Computed values

Within r2SCAN, SiGe (space group P63mc) (+1% biaxial strain in the (10-10) plane) is found to have a lowest optical phonon at the zone centre (negative if imaginary) of 68.03 cm⁻¹.

YFI2 (space group P63/mmc, hexagonal) (-3% biaxial strain in the (11-20) plane) was studied in r²SCAN+D3(BJ), where its lowest optical phonon at the zone centre (negative if imaginary) equals 19.98 cm⁻¹.

Within PBEsol, InGa3P3Sb (space group P3m1) is found to have a lowest optical phonon at the zone centre (negative if imaginary) of 40.66 cm⁻¹.

Nb5W (space group C2/m, monoclinic) was studied in r2SCAN, where its lowest optical phonon at the zone centre (negative if imaginary) equals 111.9 cm⁻¹.

Within MACE-MPA-0 (machine-learned potential), Ca4BiTe2Br (space group I4/mmm, tetragonal) (at 1.5 GPa) is found to have a lowest optical phonon at the zone centre (negative if imaginary) of 55.47 cm⁻¹.

Within PET-OMAD-S (machine-learned potential), Pb3CdSnTe5 (space group R3m, rhombohedral) is found to have a lowest optical phonon at the zone centre (negative if imaginary) of 32.19 cm⁻¹.

Within PET-OMAD-S (machine-learned potential), Ti2Pt2GeSi (space group R3m, rhombohedral) is found to have a lowest optical phonon at the zone centre (negative if imaginary) of 79.23 cm⁻¹.

Within MACE-MPA-0 (machine-learned potential), Sc2NiZn (space group P4/mmm) is found to have a lowest optical phonon at the zone centre (negative if imaginary) of 111.5 cm⁻¹.